DFT results

Calculations on a sheet of GeS with HSE06@PBE yield a theoretical bandgap of 2.41 eV.

Calculations on In2SbBi (R3m) with PBE+D3(BJ) yield a volume of 37.0 A^3/atom.